First-principles data

At the r²SCAN level, the (110) surface of NiPtZn₃ (space group C2/c) (8.2 Å film) shows a mean NN distance of 2.494 Å, a separation of the film's two opposite outermost atomic planes of 7.636 Å and a closest atom–atom distance of 2.436 Å.